Calculated properties

interstitial oxygen in low-density amorphous InGaZnO₄ (5.53 g/cm³), at a site where it rests at charge 0 as a peroxide ion, with O bonded to Zn at 2.00 Å, Ga at 2.05 Å, In at 2.38 Å, and O bonded to Zn at 1.97 Å, Zn at 2.11 Å, Fermi level at the conduction band minimum, against ½O2 by HSE06 (relaxed in HSE06) (remark: a learned potential made the glass; not checked against measurements, and a related check on crystals missed; one site in one model; includes a lasting rearrangement of the glass) → E_f (q = -2) -1.20 eV
SiH on Rh(111) with 7.0 preadsorbed SiCl per nm², 1.01 nm² surface supercell by r²SCAN+rVV10//rev-vdW-DF2 (remark: the same calculation in rev-vdW-DF2 missed its lab check on clean surfaces; the slab's lower magnetic state isn't used) → formation energy (reference species: SiH₄(g), H₂(g)) -2.06 eV, adsorption energy penalty vs. the clean surface (positive = weaker binding) -0.05 eV
surface-bound SiFI on PtSi (011) in the b < a < c axis setting, Si-terminated by optB88-vdW//rev-vdW-DF2 (remark: the same calculation in rev-vdW-DF2 missed its lab check) → ΔE_form (ref. HF(g), SiH₄(g), HI(g), H₂(g)) -2.70 eV
Sc(CH3)Cp2 adsorbed on Al/Sc-terminated Al3Sc(111) by optB88-vdW//rev-vdW-DF2 (remark: the same calculation in rev-vdW-DF2 missed its lab check; some starts fell apart, so it may be short-lived) → formation energy E_f with respect to solid scandium and gaseous CH₄ and H₂ 8.33 eV